Simulation summary

We ran DFT-r2SCAN on Ga4Pd6Y [P-6m2] and found that its lattice constant a is 7.285 Å and its lattice constant c is 3.877 Å.